crystal  case  theory  result
Cu(CH3N(CH3)CH2C(CH3)O) adsorbed on Al-terminated θ-CuAl2(001)  -  rev-vdW-DF2  shortest copper-copper bond from adsorbate to surface 2.33 Å; minimum adsorbate–surface Cu–Al distance 2.44 Å; minimum adsorbate–surface C–Al distance 2.14 Å; minimum adsorbate–surface O–Al distance 1.88 Å; longest C-C bond length in the adsorbate 1.54 Å; adsorbate C–O bond length 1.53 Å
CuO(hfac)* on Cu(111)  hfac: hexafluoroacetylacetonate  rev-vdW-DF2  shortest copper-copper bond from adsorbate to surface 2.52 Å; minimum adsorbate–surface O–Cu distance 1.96 Å; d_max(Cu-O) within the adsorbate 2.15 Å; d_max(O-C) within the adsorbate 1.28 Å; longest C-C bond length in the adsorbate 1.55 Å; d_max(C-F) within the adsorbate 1.36 Å